DFT (LDA) gives Hg₃ZnSe₃Te (space group R3m, no. 160) (remark: doubtful: it includes the strain energy of another functional's geometry) an E_form of -0.2 eV per atom.

DFT (LDA) gives BaMgCd (space group P6̄m2, no. 187) (remark: doubtful: it relaxed to a cell whose proportions differ from the given one's by over 8%) an E_form of -0.2 eV per atom.

MS1 predicts that ordered Sn₀.₅Ge₀.₂₅Si₀.₂₅ (space group I2₁2₁2₁, no. 24) (remark: doubtful: it includes the strain energy of another functional's geometry) has an E_form of 0.1 eV per atom.

DFT-PBEsol gives Al₆PAs₂Sb₃ (space group P3m1, no. 156) an E_form of -0.2 eV per atom.

vdW-DF-C09 predicts that Ta4CN (space group P-3m1) has an E_form of -0.9 eV per atom.

MACE-MPA-0 (machine-learned potential) gives PdP₂S₆ (space group Pmna, no. 53) an E_form of -0.2 eV per atom.

MS-PBEl predicts that TaRhCo (space group P63/mmc) has an E_form of -0.4 eV per atom.

DFT-PBEsol predicts that SnHfSi₂O₈ (space group P2/m, no. 10) has an E_form of -2.6 eV per atom.

SevenNet-l3i5 (machine-learned potential) predicts that RuGe2 (space group I4/mcm) has an E_form of -0.2 eV per atom.

DFT (LDA) gives TaV₂CN₂ (space group Cm, no. 8) (remark: doubtful: it includes the strain energy of another functional's geometry) an E_form of -1.1 eV per atom.

r²SCAN+SOC predicts that HfZr₂BC (space group C2/c, no. 15) has an E_form of -0.7 eV per atom.

DFT-r2SCAN predicts that MgHg2ZnTe4 (space group P3m1) has an E_form of -0.5 eV per atom.

PET-OMat-S (machine-learned potential) gives MgTiIrIn (space group F-43m) an E_form of -0.4 eV per atom.

HSE06+D3(BJ) predicts that VOCl (space group C2/m) has an E_form of -2.1 eV per atom. As measured, VOCl (Pmmn) has a formation enthalpy of -607 kJ/mol (298 K).

MACE-MPA-0 (machine-learned potential) gives NbPd₂ (space group Cmcm, no. 63) an E_form of -0.4 eV per atom.

AM05 predicts that Ni₅SiAs (space group P4/mmm, no. 123) (remark: doubtful: it includes the strain energy of another functional's geometry) has an E_form of -0.4 eV per atom.

vdW-DF gives Li₂HgSe (space group Fm3̄m, no. 225) an E_form of -0.9 eV per atom.

DFT-PBEsol predicts that Ti₂Ni₃Pd₃ (space group C222, no. 21) (remark: doubtful: it relaxed to a cell whose proportions differ from the given one's by over 8%) has an E_form of -0.5 eV per atom.

DFT-HSE06 gives YMn₂Sn₂ (space group I4/mmm, no. 139) (remark: not the ground state) an E_form of -0.4 eV per atom.

DFT-PBEsol gives Ti₂Te (space group I4/mmm, no. 139) an E_form of -0.5 eV per atom.

DFT-HSE06 gives CuZn₂Al (space group Pmm2, no. 25) an E_form of -0.1 eV per atom.

BEEF-vdW gives ordered Ti₀.₈Zr₀.₂ (space group I4/m, no. 87) an E_form of 0.1 eV per atom.

LAK predicts that PtIr₃Ge₂Si₂ (space group Amm2, no. 38) (remark: doubtful: it includes the strain energy of another functional's geometry) has an E_form of -0.3 eV per atom.

PET-OMat-S (machine-learned potential) gives Ge3Sn3S4Se2 (space group P3m1) an E_form of -0.3 eV per atom.